Simulation summary

1. Na₅MgAg₂O₄ [C2], two solute atoms near each other: PET-OMAD-S (machine-learned potential) defect pairing energy (negative when pairing is favourable) 0.617 eV
2. galena (PbS) [Fm-3m], (001) surface, 14.7 Å film: PBE calculated min. direct gap 0.860 eV; vs experimental value: bulk PbS (rocksalt, Fm-3m): smallest direct gap 0.41 eV (300 K, direct)
3. YSc₂N₃ [P2/m], neutral yttrium-on-scandium antisite (site 1 of 3), 24-site supercell: LDA calculated energy gap between occupied and unoccupied states 0.000 eV
4. HfTe2 [P-3m1], sheet, 4 layers: PBE+D3(BJ) cleaving energy 0.55 J/m²
5. TiAl₃ (titanium trialuminide) [C2/m], hafnium at the titanium position, 1/6 substitution: LDA average DOS within approximately ±0.4 eV of the Fermi level 0.581 states/eV per atom
6. Al6P3As2Sb [C2], neutral P-on-As antisite, 36-atom cell: PBEsol mean outward NN displacement Δr around the defect -0.065 angstrom, maximum host-atom displacement 0.068 angstrom
7. GeSi₃C₃Sn [P3m1], lead at the germanium position, 1/4 substitution: LDA lattice parameter a 3.297 angstrom, cell length c 11.79 angstrom, average distance from the dopant site to its 4 nearest neighbors 2.717 angstrom, change in cell volume per atom 0.804 %
8. Cs2SiAsP [Ima2]: MACE-MPA-0 (machine-learned potential) cell volume per atom 34.4 Å³ per atom
9. CrTaC₂ [R3̄m]: PBEsol enthalpy of formation -0.25 eV/atom
10. LaY₂ScO₆ [R3]: r2SCAN (remark: doubtful: it includes the strain energy of another functional's geometry) enthalpy of formation -3.83 eV/atom
11. ordered GaTe₀.₅S₀.₅, 2D slab: LDA (remark: doubtful) conduction band minimum below the vacuum level 3.95 eV
12. rock-salt TiC [Fm-3m], (001) surface, 12.9 Å film: WC (remark: doubtful: it includes the strain energy of another functional's geometry) surface energy 1.88 J/m²; vs experimental value: TiC (Fm-3m): mean surface energy 1.19 J/m² (polycrystal)
13. CsCl-type CsBr [Pm-3m], (110) surface, 6.0 Å film: r²SCAN+D3(BJ) (remark: doubtful: it includes the strain energy of another functional's geometry) surface energy 0.22 J/m²
14. TaP₄(101) surface [P4/mmm], 8.1-Å-thick slab: PBEsol surface energy 1.01 J/m²
15. PdIr(101̄1) surface [R3̄m], 9.4-Å-thick slab: RPBE (remark: doubtful: it includes the strain energy of another functional's geometry) surface energy 1.91 J/m²
16. Rb2CaH4, (001) film, about 15 Å thick, with Br for the outermost H: r2SCAN conduction band minimum below the vacuum level 2.05 eV